Relaxed structures from a DFT study of Cl on C's site next to vanadium (V, which isn't a vacancy) on Si's site in SiC (P63mc)

They can include metastable forms and reference structures, such as a clean host or a free molecule. Learned potentials proposed many of the starting structures, and made any amorphous part.

A periodic cell (C199ClSi199V, charge +3, net moment 1 μB), relaxed in HSE06:
400
Lattice="15.3638 0 0 -7.6819 13.3055 0 0 0 20.1123" pbc="T T T"
Si 0 -0.001 0.003
Si 3.073 0 0.004
Si 6.145 -0.001 0.003
Si 9.219 0 0.001
Si 12.289 0 0.001
Si -1.538 2.662 0.002
Si 1.537 2.662 0.003
Si 4.608 2.662 0.003
Si 7.683 2.662 0.002
Si 10.754 2.662 0.001
Si -3.073 5.322 0.001
Si -0.001 5.324 0
Si 3.072 5.326 -0.001
Si 6.146 5.324 0
Si 9.218 5.322 0.001
Si -4.609 7.982 0.002
Si -1.535 7.983 0.001
Si 1.537 7.984 -0.001
Si 4.608 7.984 -0.001
Si 7.68 7.983 0.001
Si -6.147 10.646 0.003
Si -3.072 10.646 0.003
Si 0.002 10.643 0
Si 3.072 10.644 0
Si 6.143 10.643 0
C 0.002 0 1.891
C 3.073 0.001 1.892
C 6.143 0 1.891
C 9.219 0.001 1.884
C 12.29 0.001 1.884
C -1.537 2.662 1.885
C 1.538 2.66 1.891
C 4.607 2.66 1.891
C 7.682 2.662 1.885
C 10.754 2.662 1.886
C -3.073 5.323 1.886
C -0.001 5.323 1.883
C 3.073 5.325 1.881
C 6.146 5.323 1.883
C 9.218 5.323 1.886
C -4.609 7.983 1.886
C -1.537 7.983 1.884
C 1.536 7.984 1.883
C 4.609 7.984 1.883
C 7.682 7.983 1.884
C -6.145 10.648 1.891
C -3.074 10.648 1.891
C 0.001 10.644 1.883
C 3.072 10.645 1.883
C 6.144 10.644 1.883
Si -0.003 1.777 2.51
Si 3.072 1.771 2.518
Si 6.148 1.777 2.51
Si 9.219 1.775 2.511
Si 12.29 1.775 2.511
Si -1.537 4.437 2.511
Si 1.536 4.441 2.506
Si 4.609 4.441 2.506
Si 7.682 4.437 2.511
Si 10.754 4.436 2.512
Si -3.073 7.096 2.511
Si 0.001 7.097 2.509
Si 3.072 7.099 2.509
Si 6.144 7.097 2.509
Si 9.218 7.096 2.511
Si -4.609 9.755 2.51
Si -1.533 9.756 2.507
Si 1.538 9.757 2.51
Si 4.607 9.757 2.51
Si 7.678 9.756 2.507
Si -6.143 12.421 2.518
Si -3.076 12.421 2.518
Si 0.003 12.417 2.507
Si 3.072 12.418 2.51
Si 6.142 12.417 2.507
C -0.002 1.776 4.403
C 3.072 1.77 4.43
C 6.147 1.776 4.403
C 9.219 1.774 4.405
C 12.29 1.774 4.405
C -1.537 4.437 4.404
C 1.537 4.443 4.396
C 4.608 4.443 4.396
C 7.681 4.437 4.404
C 10.754 4.436 4.405
C -3.072 7.097 4.405
C 0.001 7.098 4.401
C 3.072 7.099 4.402
C 6.144 7.098 4.401
C 9.217 7.097 4.405
C -4.609 9.756 4.405
C -1.531 9.756 4.399
C 1.538 9.757 4.402
C 4.607 9.757 4.402
C 7.676 9.756 4.399
C -6.141 12.422 4.431
C -3.078 12.422 4.431
C 0.004 12.416 4.398
C 3.072 12.418 4.402
C 6.141 12.416 4.398
Si 3.072 0.002 5.045
Si 6.16 0.001 5.008
Si 9.222 0 5.018
Si 12.287 0 5.018
Si 15.348 0.001 5.008
Si 1.529 2.676 5.006
Si 4.616 2.676 5.006
Si 7.686 2.664 5.02
Si 10.754 2.663 5.022
Si 13.823 2.664 5.02
Si -3.074 5.322 5.022
Si -0.001 5.327 5.017
Si 3.072 5.329 5.016
Si 6.146 5.327 5.017
Si 9.219 5.322 5.022
Si -1.534 7.98 5.018
Si 1.537 7.985 5.02
Si 4.608 7.985 5.02
Si 7.679 7.98 5.018
Si 10.754 7.978 5.02
Si -3.065 10.633 5.006
Si 0.005 10.643 5.017
Si 3.072 10.644 5.02
Si 6.14 10.643 5.017
Si 9.21 10.633 5.006
C -1.539 2.663 6.912
C 1.529 2.691 6.889
C 4.616 2.691 6.889
C 7.684 2.663 6.912
C 10.754 2.662 6.911
C -3.073 5.323 6.911
C -0.001 5.33 6.907
C 3.073 5.329 6.907
C 6.146 5.33 6.907
C 9.218 5.323 6.911
C -1.531 7.98 6.907
C 1.538 7.985 6.909
C 4.607 7.985 6.909
C 7.676 7.98 6.907
C 10.754 7.981 6.913
C -3.052 10.625 6.897
C 0.004 10.643 6.908
C 3.072 10.643 6.909
C 6.141 10.643 6.908
C 9.197 10.625 6.897
C -1.51 13.3 6.893
C 1.542 13.304 6.908
C 4.603 13.304 6.908
C 7.655 13.3 6.893
C 3.072 0.007 7.066
Si 7.705 0.891 7.534
Si 10.754 0.889 7.534
Si 13.804 0.891 7.534
Si 1.433 0.952 7.503
Si 4.712 0.952 7.503
Si -0.014 3.567 7.533
Si 3.072 3.563 7.524
Si 6.158 3.567 7.533
Si 9.222 3.551 7.538
Si 12.287 3.551 7.538
Si -1.537 6.208 7.534
Si 1.535 6.215 7.534
Si 4.61 6.215 7.534
Si 7.682 6.208 7.534
Si 10.754 6.204 7.538
Si -3.063 8.846 7.534
Si 9.208 8.846 7.534
Si 0.004 8.868 7.534
Si 3.072 8.871 7.536
Si 6.141 8.868 7.534
Si -4.609 11.418 7.48
Si -1.522 11.528 7.527
Si 1.541 11.531 7.534
Si 4.604 11.531 7.534
Si 7.667 11.528 7.527
V -4.61 13.251 9.272
C 7.705 0.888 9.431
C 10.754 0.89 9.429
C 13.804 0.888 9.431
C 1.413 0.962 9.378
C 4.732 0.962 9.378
C 9.22 3.549 9.433
C 12.289 3.549 9.433
C -0.012 3.568 9.43
C 3.072 3.556 9.425
C 6.157 3.568 9.43
C -1.539 6.206 9.428
C 1.535 6.213 9.431
C 4.61 6.213 9.431
C 7.684 6.206 9.428
C 10.754 6.206 9.433
C -3.06 8.845 9.431
C 9.205 8.845 9.431
C 0.002 8.868 9.431
C 3.072 8.871 9.432
C 6.143 8.868 9.431
C -4.609 11.372 9.4
C -1.529 11.53 9.427
C 1.54 11.532 9.431
C 4.605 11.532 9.431
C 7.674 11.53 9.427
Si 1.524 2.7 10.033
Si 4.621 2.7 10.033
Si 7.688 2.666 10.05
Si 13.82 2.666 10.05
Si -0.005 5.336 10.048
Si 3.072 5.337 10.046
Si 6.15 5.336 10.048
Si -1.524 7.968 10.049
Si 7.669 7.968 10.049
Si -3.029 10.602 10.039
Si 0.015 10.637 10.047
Si 6.13 10.637 10.047
Si 9.174 10.602 10.039
Si -1.498 13.302 10.036
Si 1.551 13.304 10.049
Si 4.594 13.304 10.049
Si 7.643 13.302 10.036
Si 10.754 2.663 10.052
Si 9.219 5.321 10.052
Si 12.29 5.321 10.052
Si 1.54 7.985 10.051
Si 4.605 7.985 10.051
Si 10.754 7.972 10.052
Si 3.072 10.641 10.052
Cl -4.609 13.299 11.738
C 6.174 0.005 11.935
C 9.231 0.005 11.937
C 12.278 0.005 11.937
C 15.334 0.005 11.935
C -1.536 2.661 11.94
C 1.517 2.684 11.934
C 4.628 2.684 11.934
C 7.681 2.661 11.94
C 10.754 2.663 11.939
C -0.011 5.331 11.937
C 3.072 5.328 11.94
C 6.156 5.331 11.937
C 9.22 5.321 11.939
C 12.289 5.321 11.939
C -4.609 7.983 11.94
C -1.534 7.969 11.937
C 1.536 7.983 11.94
C 4.609 7.983 11.94
C 7.679 7.969 11.937
C -3.062 10.615 11.935
C 0.004 10.642 11.94
C 3.072 10.645 11.94
C 6.141 10.642 11.94
C 9.207 10.615 11.935
Si -0.019 1.786 12.591
Si 6.164 1.786 12.591
Si 9.224 1.778 12.574
Si 12.284 1.778 12.574
Si -1.543 4.438 12.574
Si 7.688 4.438 12.574
Si 10.754 4.435 12.572
Si 1.517 4.486 12.577
Si 4.628 4.486 12.577
Si -3.073 7.088 12.574
Si 0.004 7.097 12.576
Si 3.072 7.106 12.574
Si 6.141 7.097 12.576
Si 9.218 7.088 12.574
Si -4.609 9.733 12.591
Si -1.501 9.713 12.578
Si 7.646 9.713 12.578
Si 1.545 9.752 12.574
Si 4.6 9.752 12.574
Si 0.054 12.411 12.577
Si 3.072 12.415 12.576
Si 6.091 12.411 12.577
Si 3.072 2.111 12.671
Si -6.436 12.251 12.671
Si -2.783 12.251 12.671
C -0.002 1.775 14.47
C 3.072 1.787 14.465
C 6.147 1.775 14.47
C 9.219 1.774 14.463
C 12.29 1.774 14.463
C -1.537 4.436 14.463
C 1.534 4.44 14.463
C 4.61 4.44 14.463
C 7.682 4.436 14.463
C 10.754 4.435 14.462
C -3.073 7.096 14.463
C 0.001 7.097 14.464
C 3.072 7.098 14.462
C 6.144 7.097 14.464
C 9.217 7.096 14.463
C -4.609 9.755 14.47
C -1.534 9.754 14.464
C 1.537 9.757 14.462
C 4.608 9.757 14.462
C 7.679 9.754 14.464
C -6.158 12.411 14.466
C -3.061 12.411 14.466
C 0.004 12.418 14.463
C 3.072 12.418 14.464
C 6.141 12.418 14.463
Si 3.072 0 15.076
Si 6.173 0.012 15.111
Si 9.226 0.004 15.094
Si 12.283 0.004 15.094
Si 15.336 0.012 15.111
Si 1.512 2.679 15.111
Si 4.633 2.679 15.111
Si 7.693 2.668 15.094
Si 10.754 2.664 15.089
Si 13.816 2.668 15.094
Si -0.007 5.327 15.094
Si 3.073 5.331 15.094
Si 6.152 5.327 15.094
Si 9.22 5.321 15.09
Si 12.288 5.321 15.09
Si -1.535 7.974 15.094
Si 1.537 7.984 15.091
Si 4.608 7.984 15.091
Si 7.68 7.974 15.094
Si 10.754 7.969 15.094
Si -3.07 10.614 15.111
Si 0.008 10.64 15.095
Si 3.072 10.644 15.091
Si 6.137 10.64 15.095
Si 9.215 10.614 15.111
C 3.073 0 16.948
C 6.146 -0.001 16.977
C 9.218 0.001 16.972
C 12.291 0.001 16.972
C 15.363 -0.001 16.977
C -1.537 2.661 16.973
C 1.536 2.662 16.977
C 4.609 2.662 16.977
C 7.682 2.661 16.973
C 10.754 2.662 16.971
C -3.073 5.322 16.971
C -0.001 5.322 16.972
C 3.073 5.323 16.972
C 6.146 5.322 16.972
C 9.218 5.322 16.971
C -4.609 7.983 16.973
C -1.537 7.983 16.972
C 1.536 7.984 16.97
C 4.609 7.984 16.97
C 7.682 7.983 16.972
C -3.072 10.644 16.977
C 0 10.644 16.972
C 3.072 10.644 16.97
C 6.145 10.644 16.972
C 9.217 10.644 16.977
Si 1.534 0.888 17.604
Si 4.611 0.888 17.604
Si 7.687 0.89 17.609
Si 10.754 0.889 17.604
Si 13.821 0.89 17.609
Si 9.22 3.55 17.604
Si 12.288 3.55 17.604
Si -0.005 3.552 17.609
Si 3.072 3.555 17.609
Si 6.15 3.552 17.609
Si -1.538 6.208 17.604
Si 1.535 6.212 17.604
Si 4.61 6.212 17.604
Si 7.683 6.208 17.604
Si 10.754 6.207 17.604
Si -3.072 8.864 17.609
Si 0.001 8.869 17.604
Si 3.073 8.871 17.603
Si 6.144 8.869 17.604
Si 9.217 8.864 17.609
Si -4.609 11.53 17.604
Si -1.531 11.529 17.609
Si 1.539 11.531 17.604
Si 4.606 11.531 17.604
Si 7.676 11.529 17.609
C 1.539 0.886 19.49
C 4.606 0.886 19.49
C 7.68 0.887 19.494
C 10.754 0.888 19.491
C 13.829 0.887 19.494
C 0.001 3.548 19.494
C 3.073 3.549 19.493
C 6.144 3.548 19.494
C 9.218 3.549 19.492
C 12.291 3.549 19.492
C -1.537 6.209 19.491
C 1.536 6.21 19.49
C 4.609 6.21 19.49
C 7.682 6.209 19.491
C 10.754 6.21 19.492
C -3.073 8.872 19.494
C 0 8.87 19.49
C 3.073 8.871 19.49
C 6.145 8.87 19.49
C 9.218 8.872 19.494
C -4.609 11.535 19.49
C -1.537 11.532 19.493
C 1.536 11.532 19.49
C 4.609 11.532 19.49
C 7.682 11.532 19.493

A periodic cell (C199ClSi199V, charge +2, net moment 2 μB), relaxed in HSE06:
400
Lattice="15.3638 0 0 -7.6819 13.3055 0 0 0 20.1123" pbc="T T T"
Si 0 -0.001 0.004
Si 3.073 0 0.005
Si 6.145 -0.001 0.004
Si 9.219 0 0.001
Si 12.29 0 0.001
Si -1.538 2.662 0.003
Si 1.537 2.662 0.004
Si 4.608 2.662 0.004
Si 7.683 2.662 0.003
Si 10.755 2.662 0.002
Si -3.073 5.322 0.002
Si -0.001 5.324 0.001
Si 3.073 5.325 0
Si 6.146 5.324 0.001
Si 9.218 5.322 0.002
Si -4.609 7.982 0.003
Si -1.536 7.983 0.001
Si 1.537 7.984 0
Si 4.609 7.984 0
Si 7.681 7.983 0.001
Si -6.146 10.646 0.004
Si -3.072 10.646 0.004
Si 0.002 10.643 0
Si 3.073 10.644 0
Si 6.143 10.643 0
C 0.002 -0.001 1.889
C 3.073 0 1.889
C 6.143 -0.001 1.889
C 9.219 0.001 1.883
C 12.29 0.001 1.883
C -1.537 2.662 1.885
C 1.538 2.66 1.889
C 4.607 2.66 1.889
C 7.682 2.662 1.885
C 10.755 2.662 1.886
C -3.073 5.322 1.886
C -0.001 5.323 1.883
C 3.073 5.324 1.881
C 6.146 5.323 1.883
C 9.218 5.322 1.886
C -4.609 7.983 1.885
C -1.537 7.983 1.883
C 1.536 7.984 1.883
C 4.609 7.984 1.883
C 7.682 7.983 1.883
C -6.145 10.647 1.889
C -3.073 10.647 1.889
C 0.001 10.644 1.881
C 3.073 10.645 1.883
C 6.144 10.644 1.881
Si -0.002 1.776 2.513
Si 3.073 1.77 2.522
Si 6.147 1.776 2.513
Si 9.219 1.774 2.513
Si 12.29 1.774 2.513
Si -1.537 4.436 2.513
Si 1.537 4.439 2.509
Si 4.609 4.439 2.509
Si 7.682 4.436 2.513
Si 10.755 4.436 2.514
Si -3.073 7.096 2.513
Si 0.001 7.097 2.511
Si 3.073 7.098 2.511
Si 6.145 7.097 2.511
Si 9.218 7.096 2.513
Si -4.609 9.755 2.513
Si -1.534 9.756 2.509
Si 1.537 9.757 2.511
Si 4.608 9.757 2.511
Si 7.679 9.756 2.509
Si -6.142 12.421 2.522
Si -3.077 12.421 2.522
Si 0.003 12.417 2.509
Si 3.073 12.418 2.511
Si 6.143 12.417 2.509
C -0.002 1.775 4.402
C 3.073 1.768 4.425
C 6.147 1.775 4.402
C 9.219 1.774 4.405
C 12.291 1.774 4.405
C -1.536 4.436 4.405
C 1.537 4.441 4.396
C 4.608 4.441 4.396
C 7.682 4.436 4.405
C 10.755 4.435 4.405
C -3.072 7.096 4.405
C 0.001 7.097 4.401
C 3.073 7.098 4.402
C 6.144 7.097 4.401
C 9.218 7.096 4.405
C -4.609 9.756 4.402
C -1.531 9.755 4.396
C 1.538 9.757 4.402
C 4.607 9.757 4.402
C 7.676 9.755 4.396
C -6.14 12.422 4.425
C -3.078 12.422 4.425
C 0.005 12.415 4.396
C 3.073 12.417 4.401
C 6.141 12.415 4.396
Si 6.157 -0.001 5.012
Si 9.221 -0.001 5.02
Si 12.288 -0.001 5.02
Si 15.352 -0.001 5.012
Si -1.538 2.663 5.023
Si 1.532 2.672 5.012
Si 4.613 2.672 5.012
Si 7.684 2.663 5.023
Si 10.755 2.662 5.024
Si -3.073 5.322 5.024
Si 0 5.325 5.02
Si 3.073 5.326 5.019
Si 6.146 5.325 5.02
Si 9.218 5.322 5.024
Si -4.609 7.981 5.023
Si -1.534 7.982 5.02
Si 1.537 7.984 5.021
Si 4.608 7.984 5.021
Si 7.679 7.982 5.02
Si -3.066 10.635 5.012
Si 0.003 10.643 5.019
Si 3.073 10.644 5.021
Si 6.142 10.643 5.019
Si 9.211 10.635 5.012
Si 3.073 0 5.07
C -1.538 2.662 6.913
C 1.529 2.686 6.89
C 4.616 2.686 6.89
C 7.684 2.662 6.913
C 10.755 2.662 6.912
C -3.073 5.322 6.912
C -0.001 5.329 6.907
C 3.073 5.327 6.908
C 6.146 5.329 6.907
C 9.218 5.322 6.912
C -4.609 7.981 6.913
C -1.531 7.98 6.907
C 1.538 7.984 6.91
C 4.608 7.984 6.91
C 7.677 7.98 6.907
C -3.055 10.626 6.89
C 0.004 10.643 6.908
C 3.073 10.643 6.91
C 6.142 10.643 6.908
C 9.2 10.626 6.89
C -1.511 13.299 6.89
C 1.542 13.303 6.907
C 4.603 13.303 6.907
C 7.657 13.299 6.89
C 3.073 0 7.039
Si 1.451 0.936 7.517
Si 4.694 0.936 7.517
Si 7.699 0.887 7.534
Si 10.755 0.887 7.534
Si 13.81 0.887 7.534
Si 9.22 3.55 7.538
Si 12.289 3.55 7.538
Si -0.009 3.563 7.534
Si 3.073 3.555 7.526
Si 6.154 3.563 7.534
Si -1.537 6.21 7.534
Si 1.536 6.213 7.534
Si 4.609 6.213 7.534
Si 7.682 6.21 7.534
Si 10.755 6.207 7.538
Si -3.065 8.856 7.534
Si 0.002 8.869 7.534
Si 3.073 8.871 7.536
Si 6.143 8.869 7.534
Si 9.21 8.856 7.534
Si -4.609 11.434 7.517
Si -1.531 11.528 7.526
Si 1.539 11.531 7.534
Si 4.606 11.531 7.534
Si 7.676 11.528 7.526
V 3.073 0 9.427
C 7.718 0.887 9.432
C 10.755 0.89 9.429
C 13.791 0.887 9.432
C 1.362 0.988 9.37
C 4.784 0.988 9.37
C -0.018 3.58 9.432
C 3.073 3.552 9.427
C 6.163 3.58 9.432
C 9.221 3.55 9.433
C 12.288 3.55 9.433
C -1.539 6.208 9.429
C 1.536 6.213 9.431
C 4.61 6.213 9.431
C 7.684 6.208 9.429
C 10.755 6.206 9.433
C -3.054 8.84 9.432
C 9.2 8.84 9.432
C 0.003 8.868 9.431
C 3.073 8.871 9.432
C 6.143 8.868 9.431
C -4.609 11.33 9.37
C -1.534 11.53 9.427
C 1.54 11.53 9.431
C 4.606 11.53 9.431
C 7.679 11.53 9.427
Si 6.186 0.005 10.028
Si 15.323 0.005 10.028
Si 1.512 2.694 10.028
Si 4.633 2.694 10.028
Si 7.688 2.665 10.046
Si 10.755 2.662 10.05
Si 13.821 2.665 10.046
Si -3.074 5.322 10.05
Si -0.007 5.338 10.046
Si 3.073 5.331 10.044
Si 6.153 5.338 10.046
Si 9.219 5.322 10.05
Si -1.526 7.969 10.046
Si 1.539 7.985 10.05
Si 4.606 7.985 10.05
Si 7.672 7.97 10.046
Si 10.755 7.976 10.046
Si -3.057 10.607 10.028
Si 0.007 10.64 10.044
Si 3.073 10.641 10.05
Si 6.138 10.64 10.044
Si 9.202 10.607 10.028
Si 1.554 13.304 10.046
Si 4.592 13.304 10.046
Cl 3.073 0 11.776
C 6.178 0.005 11.936
C 9.232 0.004 11.938
C 12.277 0.004 11.938
C 15.331 0.005 11.936
C -1.536 2.661 11.94
C 1.516 2.687 11.936
C 4.629 2.687 11.936
C 7.681 2.661 11.94
C 10.755 2.663 11.939
C -0.011 5.333 11.938
C 3.073 5.328 11.94
C 6.156 5.333 11.938
C 9.22 5.322 11.939
C 12.289 5.322 11.939
C -4.609 7.984 11.94
C -1.533 7.969 11.938
C 1.536 7.984 11.94
C 4.609 7.984 11.94
C 7.678 7.969 11.938
C -3.061 10.614 11.936
C 0.005 10.642 11.94
C 3.073 10.645 11.94
C 6.141 10.642 11.94
C 9.206 10.615 11.936
Si -0.018 1.784 12.588
Si 6.163 1.784 12.588
Si 9.224 1.778 12.571
Si 12.285 1.778 12.571
Si -1.543 4.439 12.571
Si 7.688 4.439 12.571
Si 10.755 4.436 12.57
Si 1.516 4.485 12.575
Si 4.629 4.485 12.575
Si -3.073 7.09 12.571
Si 0.003 7.098 12.575
Si 3.073 7.106 12.571
Si 6.142 7.098 12.575
Si 9.218 7.09 12.571
Si -4.609 9.738 12.588
Si -1.504 9.716 12.575
Si 7.649 9.716 12.575
Si 1.544 9.753 12.571
Si 4.601 9.753 12.571
Si 0.052 12.411 12.575
Si 3.073 12.415 12.575
Si 6.093 12.411 12.575
Si 3.073 2.112 12.669
Si -6.438 12.25 12.669
Si -2.78 12.25 12.669
C -0.002 1.775 14.471
C 3.073 1.79 14.467
C 6.147 1.775 14.471
C 9.219 1.774 14.462
C 12.29 1.774 14.462
C -1.537 4.436 14.462
C 1.534 4.441 14.464
C 4.611 4.441 14.464
C 7.682 4.436 14.462
C 10.755 4.436 14.461
C -3.072 7.096 14.462
C 0.001 7.097 14.464
C 3.073 7.098 14.462
C 6.144 7.097 14.464
C 9.218 7.096 14.462
C -4.609 9.756 14.471
C -1.533 9.753 14.464
C 1.537 9.757 14.462
C 4.608 9.757 14.462
C 7.678 9.753 14.464
C -6.159 12.411 14.467
C -3.059 12.411 14.467
C 0.005 12.418 14.464
C 3.073 12.418 14.464
C 6.14 12.418 14.464
Si 3.073 0 15.075
Si 6.173 0.012 15.11
Si 9.226 0.004 15.092
Si 12.283 0.004 15.092
Si 15.336 0.012 15.11
Si 1.512 2.679 15.11
Si 4.633 2.679 15.11
Si 7.693 2.668 15.093
Si 10.755 2.664 15.088
Si 13.816 2.668 15.093
Si -0.007 5.328 15.092
Si 3.073 5.331 15.093
Si 6.152 5.328 15.092
Si 9.22 5.321 15.088
Si 12.289 5.321 15.088
Si -1.535 7.975 15.092
Si 1.537 7.984 15.089
Si 4.608 7.984 15.089
Si 7.681 7.975 15.092
Si 10.755 7.971 15.093
Si -3.069 10.615 15.11
Si 0.008 10.64 15.093
Si 3.073 10.644 15.089
Si 6.138 10.64 15.093
Si 9.215 10.615 15.11
C 3.073 0 16.949
C 6.147 0 16.977
C 9.218 0.001 16.972
C 12.291 0.001 16.972
C 15.362 0 16.977
C -1.537 2.662 16.973
C 1.536 2.663 16.977
C 4.609 2.663 16.977
C 7.682 2.662 16.973
C 10.755 2.662 16.97
C -3.073 5.322 16.97
C -0.001 5.323 16.972
C 3.073 5.323 16.972
C 6.146 5.323 16.972
C 9.218 5.322 16.97
C -4.609 7.983 16.973
C -1.537 7.983 16.972
C 1.536 7.984 16.97
C 4.609 7.984 16.97
C 7.682 7.983 16.972
C -3.072 10.644 16.977
C 0.001 10.644 16.972
C 3.073 10.644 16.97
C 6.145 10.644 16.972
C 9.217 10.644 16.977
Si 1.534 0.888 17.604
Si 4.611 0.888 17.604
Si 7.687 0.89 17.609
Si 10.755 0.889 17.604
Si 13.822 0.89 17.609
Si 9.221 3.55 17.604
Si 12.289 3.55 17.604
Si -0.005 3.552 17.609
Si 3.073 3.555 17.609
Si 6.151 3.552 17.609
Si -1.538 6.209 17.604
Si 1.535 6.212 17.603
Si 4.61 6.212 17.603
Si 7.684 6.209 17.604
Si 10.755 6.207 17.604
Si -3.072 8.864 17.609
Si 0.001 8.869 17.603
Si 3.073 8.871 17.602
Si 6.144 8.869 17.603
Si 9.218 8.864 17.609
Si -4.609 11.53 17.604
Si -1.531 11.529 17.609
Si 1.539 11.532 17.603
Si 4.607 11.532 17.603
Si 7.676 11.529 17.609
C 1.539 0.886 19.489
C 4.607 0.886 19.489
C 7.681 0.887 19.494
C 10.755 0.888 19.491
C 13.828 0.887 19.494
C 0.001 3.548 19.494
C 3.073 3.549 19.493
C 6.145 3.548 19.494
C 9.218 3.549 19.491
C 12.291 3.549 19.491
C -1.537 6.209 19.491
C 1.536 6.21 19.49
C 4.609 6.21 19.49
C 7.682 6.209 19.491
C 10.755 6.209 19.491
C -3.073 8.872 19.494
C 0 8.87 19.49
C 3.073 8.871 19.49
C 6.145 8.87 19.49
C 9.219 8.872 19.494
C -4.609 11.535 19.489
C -1.536 11.532 19.493
C 1.537 11.532 19.49
C 4.609 11.532 19.49
C 7.682 11.532 19.493
